Calculations on interstitial H near the interface of amorphous HfO2 on amorphous InGa3Zn2O8 (0.2 Å into the amorphous InGa3Zn2O8 from interface 1, bonded to 1 O at charge +1, bonded to 1 Hf + 1 Zn at charge -1) with HSE06 (remark: one site in one model; this method missed its lab check) yield a spacing of the (q/q−1) and (q+1/q) charge transition levels, U_eff = ε(q/q−1) − ε(q+1/q), at q = 0 of -3.74 eV.
Calculations on the gas-phase reaction GeMe3Et → GeMe2Et + Me with a collision-limit estimate on PBE0-D3(BJ) (remark: not checked against measurements) yield a log10 of the upper-bound first-order rate constant (s⁻¹) in the high-pressure limit at 200 °C of -17.4, a log10 of the upper-bound first-order rate constant (s⁻¹) in the high-pressure limit at 300 °C of -11.1 and a log10 of the upper-bound first-order rate constant (s⁻¹) in the high-pressure limit at 400 °C of -6.7.
With transition-state theory on r2SCAN+rVV10, we obtain for one Kr atom in amorphous SiBCN with 8% H (modelled as Si28B24N54C8H10) (at one cell's bottleneck, in a ring of 5 Si, 2 B, 2 C and 5 N atoms, centred 1.85 Å from the nearest atom of the undisturbed glass, closest contact Kr to B 2.52 Å) (remark: not checked against measurements; the glass is a bond-switching model; uncertain by an order of magnitude or more; a real film may be far more permeable) a log10 P at 200 °C for that cell (dilute-gas permeability P in mol/(m·s·Pa)) of -36.1 and a log10 P at 400 °C for that cell (dilute-gas permeability P in mol/(m·s·Pa)) of -29.6.
Calculations on substitutional Cl (Si site) at the (101) twin boundary of NiSi in the MnP structure (solute coverage 0.99 atoms/nm²) with PBEsol (remark: not checked against measurements; a lower structure may exist) yield a segregation energy at the most favorable site relative to the corresponding bulk NiSi site, negative if segregating of -0.51 eV.
Calculations on the reaction N-H* + HfCp2Me2 → N-Hf(C5H5)Me2* + CpH (HfCp2Me2 = bis(cyclopentadienyl)dimethylhafnium) on amorphous Si3N4 with 4.3 NH2 and 4.3 NH per nm² (1.16 nm² cell, gas at 10 Pa) with transition-state theory on optB88-vdW//r2SCAN+rVV10 (remark: r2SCAN+rVV10 missed its lab check on sticking probabilities; an approximate top, which may be no true saddle; its edge-sharing tetrahedra may be unusually reactive; one patch of a glass that a learned potential made; the slab has a lower form; with estimated vibrations) yield a log10 of the site-normalised net rate (s⁻¹) at 150 °C, parallel reactions not considered of -12.7, a log10 of the site-normalised net rate (s⁻¹) at 250 °C, parallel reactions not considered of -10.7, a log10 of the site-normalised net rate (s⁻¹) at 350 °C, parallel reactions not considered of -9.3 and a log10 of the site-normalised net rate (s⁻¹) at 450 °C, parallel reactions not considered of -8.2.
With r2SCAN, we obtain for a Zn atom (bonded to 4 O; 3.36 Å from the defect) at an O vacancy (charge +2; the missing O was bonded to 4 Zn; nearest metals Zn at 2.2 Å, Zn at 2.3 Å, Zn at 2.5 Å, Zn at 2.6 Å and Zn at 2.7 Å) in amorphous 1:3:6 indium-gallium-zinc oxide (remark: not checked against measurements; a learned potential made the glass; without the cell's charged background, about 0.2 eV higher per unit of positive charge; with the core hole its sign may differ) a Zn 1s binding energy shift in the initial-state approximation, relative to the Zn mean in the pristine film of 0.41 eV and an initial-state Zn 1s core-level binding energy shift relative to the same atom in the defect-free structure of 0.16 eV.
Calculations on Al on Ga's site in wurtzite GaN (P63mc) (neutral) with PBEsol (partly with r2SCAN force constants) + T-matrix (remark: not checked against measurements) yield a phonon-scattering resonance frequency f_res of 7.3 THz.
Calculations on wurtzite ZnO with Ca on 41.7% of the cation sites (stress-free, one quasi-random Zn28Ca20O48 cell) with HSE06 (remark: not checked against measurements) yield an a lattice parameter of 3.495 angstrom and a lattice constant c of 5.248 angstrom.
With LAK on r2SCAN geometries, we obtain for an In atom (neighbours O at 2.12, 2.14, 2.15 and 2.31 Å; nearest metal Ga at 3.00 Å; 2.0 Å from the defect) with the most spin in its sphere at an O vacancy (charge +1; the missing O was bonded to 1 In and 3 Ga; nearest metals In at 2.0 Å, Ga at 2.1 Å, Ga at 2.2 Å, Ga at 2.4 Å and Ga at 3.1 Å) in amorphous In-Ga oxide (In:Ga = 1:2) (remark: not checked against measurements; a learned potential made the glass; the isotropic part lacks core polarization; this form is never the stable one in HSE06) an a_iso(¹¹⁵In) of 4954 MHz, a principal value of A(¹¹⁵In) with the smallest magnitude of 4879 MHz, an intermediate-magnitude principal value of the ¹¹⁵In hyperfine tensor of 4885 MHz and a ¹¹⁵In hyperfine coupling tensor principal component (largest in magnitude) of 5097 MHz.
Calculations on an I atom (bonded to Ti) of intact adsorbed TiI4 on non-crystalline Al₂O₃ carrying 7.2 OH per nm² of surface (0.90 nm⁻² coverage) with HSE06 ΔSCF on r2SCAN+rVV10 geometries (remark: its lab check passed, but had no case like this; one small patch, and a learned potential made the glass; the surface is metastable, as it has a lower form; partly dissociated, with a bond stretched by over 18%; a bond of the surface opens) yield an EB(I 3d5/2) (adsorbate-free surface E_vac = 0, calibrated to one experimental line) of 623.41 eV.
With RPBE//rev-vdW-DF2, we obtain for the decomposition of adsorbed cyclo[CH₂CH₂CH₂CH₂CH] to adsorbed cyclo[CH₂CH₂CH₂CHCH] and adsorbed H on Si-terminated RhSi(011) (MnP structure type, cell axes b < a < c) (remark: not checked against measurements) a reaction energy relative to isolated adsorbed species, without coadsorbate interactions of 0.54 eV.
Calculations on an added N atom (bonded to 3 C at 1.56 to 1.57 Å; 0.9 Å into the 4H-SiC from the interface at the Si face (0001) of 4H-SiC) at a C dangling bond (backed by three C, a C on a Si site of the top layer) with N in place of the C (charge 0; 0.9 Å into the 4H-SiC from the interface at the Si face (0001) of 4H-SiC) in a stack of SiO₂ on the polar planes of SiC (4H polytype, model 4) with HSE06 (remark: one small model of the interface) yield a ground-state IAO charge of N of -0.25 e.
With HSE06 (partly with r2SCAN force constants) + T-matrix and Boltzmann transport, we obtain for Sc on Ga's site in beta-Ga2O3 (C2/m) (octahedral Ga site, neutral, 1e20 defects/cm³, axes b < c < a) (remark: the same calculation in r2SCAN missed its lab check) a lattice thermal conductivity along the a axis at 300 K of 12.0 W/(m K), a b-axis lattice thermal conductivity κ_lat at 300 K of 19.3 W/(m K) and a phonon thermal conductivity normal to the (001) plane at 300 K of 16.1 W/(m K).
Calculations on the aqueous-phase reaction of [Co(H₂O₂)(O₂)(H₂O)₄]⁺ with HO₂⁻ giving [Co(HO₂)(H₂O₂)(O₂)(H₂O)₃] + H₂O (ligand, in any protonation state: peroxide) with PBE0-D3(BJ)/SMD//B3LYP-D4 with 12 explicit outer waters (remark: the same calculation in ωB97M-V/SMD missed its lab check; the method's mean absolute error on like measurements is 2.2 log units; a ligand is largely a radical, so the oxidation state is only formal) yield a log10 K_assoc at T = 25 °C of 1.3.
With rev-vdW-DF2//r2SCAN+rVV10, we obtain for the reaction H2(g) + F* → H* + HF(g) (exchange with a surface group; the two bonds swap partners) at a surface Ge atom on fluorine-passivated germanium (111) surface (1.25 nm² supercell) (remark: not checked against measurements) a surface reaction barrier from the adsorbed reactant, E_act of 1.52 eV and an apparent activation energy (TS relative to the separated reactants) of 1.48 eV.
Calculations on aqueous-phase rupture of the Si–O linkage by the HF₂⁻ ion in hafnium silicate modeled as the cluster Si(OH)₃-OHf(OH)₃ (extra explicit waters: 3, etchant: 1 M, mechanism: associative) with LC-ωPBE-D3(BJ)/SMD//B3LYP-D4 (remark: this method missed its lab check; the change with temperature is unreliable; the metal has fewer neighbors than in many solids, so may react far more easily than its film; the metal may hold too few waters; forms with a further bridge, which can be much lower, were left out) yield a log10 of the per-bond transition state theory rate in s⁻¹ at 80 °C in 1 M etchant of 4.5.
Calculations on the reaction [C2H3O2]* + WF6 → F* + [C2H3O2]WF5 at a full inhibitor layer of acetic acid (bound by AcOH + OH* → C2H3O2* + H2O; 3.4 per nm²), less one molecule per cell, on non-crystalline SiO₂ with 4.1 surface OH groups per square nanometer (1.45 nm² surface unit cell, gas-phase pressure of 10 Pa) with transition-state theory on ωB97M-V//r2SCAN+rVV10 (remark: not checked against measurements; an unconfirmed saddle; one patch of a glass that a learned potential made; the slab has a lower form; with estimated vibrations) yield a lg(k/s⁻¹) for the reaction starting from the adsorbed state, 400 °C of 4.8.
With r2SCAN+rVV10, we obtain for the reaction CH3* + H* → CH4(g) (recombinative desorption) at two neighbouring rebonded atoms at a step's foot (Ge-CH3 and Ge-H) on otherwise chlorine-terminated Si(001) 2x1 surface with rebonded SB-type steps (4.73 nm² supercell) (remark: this method missed its lab check on barriers; a state with two lone dangling bonds may have a lower, spin-polarized form) a ΔE‡ of 2.42 eV and a backward barrier from the adsorbed products of 1.13 eV.
With r2SCAN, we obtain for C substituting for Si at the coincidence interface of tetragonal WSi2(110) with Ti-terminated TiN(111) (substituting on the most open Si site, one solute atom per 0.71 nm², matched at 4:9 surface cells, rotated by 0.2°, TiN strained by 1.2% and 0.4%) (remark: not checked against measurements; an idealized interface, with no sites tried inside the TiN; the solute relaxes over 1 Å off that site) a segregation energy from substitutional solution in the WSi₂ bulk (negative when the solute is bound) of -1.36 eV.
With r2SCAN-D4//PBE0-D3(BJ), we obtain for the gas-phase reaction Al(N(CH3)2)2(hfac) → Al(CH3NCH2)(hfac) + HN(CH3)2 (hfac: hexafluoroacetylacetonate) (remark: not checked against measurements) a ΔH_rxn at 298 K of 287.7 kJ/mol.
Calculations on a Rh cluster of 5 atoms on θ-TaN(0001) with the next N layer fully replaced by NH (most stable of the structures adsorbed flat) with PBEsol (remark: a lower flat form between the capping groups may have been missed; an idealized termination) yield a d_min(Rh-Rh) in the cluster of 2.32 angstrom, a min. distance to a surface hydrogen atom of 2.12 angstrom, a Bader charge transfer from the cluster to the support (positive when the cluster loses electrons) of -0.30 e, a μ_spin(cluster), Hirshfeld of 5.8 μB and an E_adh, frozen free-cluster reference (positive = bound) of 1.26 eV.
With optB86b-vdW on r2SCAN geometries, we obtain for Siᵢ diffusion in hafnium(III) nitride (HfN) (Fm3̄m) (remark: not checked against measurements) an activation energy for migration in three dimensions of 3.11 eV, a solution energy at the highest saddle point, relative to bulk Si of 10.50 eV, an energy of the true interstitial relative to the lowest-energy configuration, in which it occupies a host site of 3.03 eV and an interstitial migration energy Em along a path that never takes a substitutional site of 0.60 eV.
Calculations on an In atom (bonded to 5 O; 3.47 Å from the defect) at an O vacancy holding one H (charge +1; as H on metal; the missing O was bonded to 2 In and 2 Zn; nearest metals Zn at 2.0 Å, Zn at 2.0 Å, In at 2.1 Å, Zn at 3.2 Å and Ga at 3.3 Å) in amorphous InGaZnO₄ quenched at 270 K/ps with LAK on r2SCAN geometries (remark: such values missed their lab check, which had only other elements; a learned potential made the glass; includes a lasting rearrangement of the glass) yield a ¹¹⁵In C_Q of -260 MHz.
With transition-state theory on optB88-vdW//r2SCAN+rVV10, we obtain for dicarbonyl(cyclopentadienyl)cobalt adsorbed on bare TiN(100) surface (1.16 nm² surface unit cell, gas-phase pressure of 10 Pa) (remark: not checked against measurements; the adsorbed molecule has a nearly broken bond) a log10 of the fractional coverage of physisorbed or chemisorbed intact molecules in equilibrium with the gas at 250 °C, not counting reactions of 0.0.